Computed values

## Si<sub>2</sub>Ge<sub>4</sub>As<sub>3</sub>P<sub>3</sub>, 2D sheet
PET-OMAD-S (machine-learned potential) results
ΔE<sub>mix</sub> vs. isostructural 2D Ge<sub>2</sub>AsP and 2D Si<sub>2</sub>AsP: -1.858 meV atom⁻¹